DFT results

formula; symmetry; theory; remark; total (electronic + ionic) dielectric constant
Be2RbF5; No. 5; PBEsol; -; 5.1
Zn2Mg4S4TeSe; No. 8; PBEsol; -; 8.0
ordered Cd0.25Zn0.75S0.5Se0.5; No. 38; PBEsol; doubtful; 10.1
YScAlInN4; P2/m; PBEsol; -; 38.1
Zn3Si2GeC3S3; No. 157; PBEsol; -; 11.2
ScYC3N6; No. 8; PBEsol; -; 13.5
SnAlScZnN4; No. 6; PBEsol; doubtful; 12.4
CsAgPbF6; P312; PBEsol; doubtful; 6.5